Simulation summary

DFT-PBEsol run on U2CrN3 (space group Immm, no. 71), S_N defect (next to 2 Cr), 16.7% S doping finished: DOS within ~0.4 eV of E_F = 1.466 states/eV per atom, spin polarization near the Fermi level = 31.25 %, net spin magnetization integrated over the cell = 3.946 Bohr magnetons, maximum spin magnetic moment on a single atom = 0.879 Bohr magnetons
HISS run on Hf6Zr2CN7 (space group Pmmm), O substituting for N (site 5 of 5), 1 in 14 finished: DOS within ~0.4 eV of E_F = 0.230 states/eV per atom